Q: What does DFT (r2SCAN) give for Ca3In2Si3O12 (space group Ia-3d)?
A: The mean atoms-in-molecules (AIM) basin volume for Ca is 11.4 Å³, the mean atoms-in-molecules (AIM) basin volume for In is 11.1 Å³, the mean atoms-in-molecules (AIM) basin volume for Si is 2.9 Å³ and the mean atoms-in-molecules (AIM) basin volume for O is 14.1 Å³.

Q: What does r²SCAN+rVV10 give for Hg2SO4 (space group P2/c)?
A: The mean atoms-in-molecules (AIM) basin volume for Hg is 26.8 Å³, the mean atoms-in-molecules (AIM) basin volume for S is 3.5 Å³ and the mean atoms-in-molecules (AIM) basin volume for O is 14.4 Å³.

Q: What does r²SCAN+rVV10 give for Cs11RbO3 (space group Pmn21)?
A: The mean atoms-in-molecules (AIM) basin volume for Cs is 69.6 Å³, the mean atoms-in-molecules (AIM) basin volume for Rb is 173.9 Å³ and the mean atoms-in-molecules (AIM) basin volume for O is 19.7 Å³.

Task: estimate the r²SCAN+rVV10 result for FrBrCl2 (space group R-3m).
Answer: mean atoms-in-molecules (AIM) basin volume for Fr 40.4 Å³, mean atoms-in-molecules (AIM) basin volume for Br 31.9 Å³ and mean atoms-in-molecules (AIM) basin volume for Cl 30.1 Å³

Q: What does DFT (r2SCAN) give for Ac3Nb2N5S2 (space group I4/mmm)?
A: The mean atoms-in-molecules (AIM) basin volume for Ac is 21.5 Å³, the mean atoms-in-molecules (AIM) basin volume for Nb is 10.0 Å³, the mean atoms-in-molecules (AIM) basin volume for N is 13.7 Å³ and the mean atoms-in-molecules (AIM) basin volume for S is 27.0 Å³.

Q: What does r²SCAN+U+rVV10 give for RbCdNiCl6 (space group C2)?
A: The mean atoms-in-molecules (AIM) basin volume for Rb is 28.6 Å³, the mean atoms-in-molecules (AIM) basin volume for Cd is 16.0 Å³, the mean atoms-in-molecules (AIM) basin volume for Ni is 9.3 Å³ and the mean atoms-in-molecules (AIM) basin volume for Cl is 30.5 Å³.

Task: estimate the DFT (r2SCAN) result for Rh2GaP (space group P21/c).
Answer: mean atoms-in-molecules (AIM) basin volume for Rh 15.8 Å³, mean atoms-in-molecules (AIM) basin volume for Ga 13.2 Å³ and mean atoms-in-molecules (AIM) basin volume for P 12.9 Å³

Task: estimate the DFT (r2SCAN) result for Y5Sn3S (space group P63/mcm).
Answer: mean atoms-in-molecules (AIM) basin volume for Y 17.4 Å³, mean atoms-in-molecules (AIM) basin volume for Sn 41.4 Å³ and mean atoms-in-molecules (AIM) basin volume for S 24.4 Å³

Q: What does r²SCAN+rVV10 give for BaSrPtGe (space group R3m)?
A: The mean atoms-in-molecules (AIM) basin volume for Ba is 41.3 Å³, the mean atoms-in-molecules (AIM) basin volume for Sr is 40.2 Å³, the mean atoms-in-molecules (AIM) basin volume for Pt is 31.3 Å³ and the mean atoms-in-molecules (AIM) basin volume for Ge is 29.7 Å³.

Task: estimate the r²SCAN+rVV10 result for ordered Na1.5Li0.5PuTe3 (space group C2/m).
Answer: mean atoms-in-molecules (AIM) basin volume for Na 10.1 Å³, mean atoms-in-molecules (AIM) basin volume for Li 4.4 Å³, mean atoms-in-molecules (AIM) basin volume for Pu 21.9 Å³ and mean atoms-in-molecules (AIM) basin volume for Te 48.7 Å³

Task: estimate the DFT (r2SCAN) result for Y2Zn12Al5 (space group R-3m).
Answer: mean atoms-in-molecules (AIM) basin volume for Y 16.7 Å³, mean atoms-in-molecules (AIM) basin volume for Zn 17.1 Å³ and mean atoms-in-molecules (AIM) basin volume for Al 13.3 Å³

Task: estimate the r²SCAN+rVV10 result for InGaSe3 (space group C2/m).
Answer: mean atoms-in-molecules (AIM) basin volume for In 19.2 Å³, mean atoms-in-molecules (AIM) basin volume for Ga 15.0 Å³ and mean atoms-in-molecules (AIM) basin volume for Se 32.6 Å³

Q: What does DFT (r2SCAN) give for Sc2Fe2In (space group C2/m)?
A: The mean atoms-in-molecules (AIM) basin volume for Sc is 11.9 Å³, the mean atoms-in-molecules (AIM) basin volume for Fe is 19.6 Å³ and the mean atoms-in-molecules (AIM) basin volume for In is 25.3 Å³.

Task: estimate the DFT (r2SCAN) result for Sc8NiZn2 (space group C2/m).
Answer: mean atoms-in-molecules (AIM) basin volume for Sc 15.2 Å³, mean atoms-in-molecules (AIM) basin volume for Ni 37.0 Å³ and mean atoms-in-molecules (AIM) basin volume for Zn 34.9 Å³

Task: estimate the DFT (r2SCAN) result for CuFe3Cr8S16 (space group P-4m2).
Answer: mean atoms-in-molecules (AIM) basin volume for Cu 13.9 Å³, mean atoms-in-molecules (AIM) basin volume for Fe 12.8 Å³, mean atoms-in-molecules (AIM) basin volume for Cr 9.6 Å³ and mean atoms-in-molecules (AIM) basin volume for S 22.6 Å³

Q: What does r²SCAN+rVV10 give for C9H13ClN2O6 (space group P21)?
A: The mean atoms-in-molecules (AIM) basin volume for C is 9.2 Å³, the mean atoms-in-molecules (AIM) basin volume for H is 4.0 Å³, the mean atoms-in-molecules (AIM) basin volume for O is 17.0 Å³, the mean atoms-in-molecules (AIM) basin volume for N is 9.4 Å³ and the mean atoms-in-molecules (AIM) basin volume for Cl is 33.0 Å³.

Task: estimate the DFT (r2SCAN) result for ZrCo2B2 (space group I4/mmm).
Answer: mean atoms-in-molecules (AIM) basin volume for Zr 11.7 Å³, mean atoms-in-molecules (AIM) basin volume for Co 10.5 Å³ and mean atoms-in-molecules (AIM) basin volume for B 9.1 Å³

Q: What does r²SCAN+U give for CrSb(SeO3)4 (space group P21/c)?
A: The mean atoms-in-molecules (AIM) basin volume for Cr is 7.6 Å³, the mean atoms-in-molecules (AIM) basin volume for Sb is 8.9 Å³, the mean atoms-in-molecules (AIM) basin volume for Se is 16.0 Å³ and the mean atoms-in-molecules (AIM) basin volume for O is 14.9 Å³.

Q: What does r²SCAN+rVV10 give for C11H12F2N4O3 (space group P21)?
A: The mean atoms-in-molecules (AIM) basin volume for C is 7.5 Å³, the mean atoms-in-molecules (AIM) basin volume for H is 5.0 Å³, the mean atoms-in-molecules (AIM) basin volume for O is 15.0 Å³, the mean atoms-in-molecules (AIM) basin volume for N is 15.4 Å³ and the mean atoms-in-molecules (AIM) basin volume for F is 15.8 Å³.

Q: What does r²SCAN+U give for tetragonal RbCrF3 perovskite (space group I4/mcm)?
A: The mean atoms-in-molecules (AIM) basin volume for Rb is 23.4 Å³, the mean atoms-in-molecules (AIM) basin volume for Cr is 10.3 Å³ and the mean atoms-in-molecules (AIM) basin volume for F is 14.3 Å³.

Task: estimate the DFT (r2SCAN) result for NiIr2Pd (space group R-3m).
Answer: mean atoms-in-molecules (AIM) basin volume for Ni 9.9 Å³, mean atoms-in-molecules (AIM) basin volume for Ir 15.4 Å³ and mean atoms-in-molecules (AIM) basin volume for Pd 13.6 Å³

Q: What does DFT (r2SCAN) give for WCr2Ni9 (space group P4/mmm)?
A: The mean atoms-in-molecules (AIM) basin volume for W is 13.1 Å³, the mean atoms-in-molecules (AIM) basin volume for Cr is 10.0 Å³ and the mean atoms-in-molecules (AIM) basin volume for Ni is 11.4 Å³.

Task: estimate the DFT (r2SCAN) result for Ti4Nb2In2C (space group I4/mmm).
Answer: mean atoms-in-molecules (AIM) basin volume for Ti 11.8 Å³, mean atoms-in-molecules (AIM) basin volume for Nb 19.5 Å³, mean atoms-in-molecules (AIM) basin volume for In 25.1 Å³ and mean atoms-in-molecules (AIM) basin volume for C 13.2 Å³

Task: estimate the r²SCAN+rVV10 result for Ba6PtAs2 (space group C2/m).
Answer: mean atoms-in-molecules (AIM) basin volume for Ba 50.6 Å³, mean atoms-in-molecules (AIM) basin volume for Pt 48.0 Å³ and mean atoms-in-molecules (AIM) basin volume for As 48.2 Å³